Computed values

(010)-oriented orthorhombic ZrTiN2 surface in Pmmn, no. 59, d_slab = 8.9 Å; DFT-PBE; electronic DOS in a window of about ±0.2 eV centered on the Fermi energy 0.445 states/eV per atom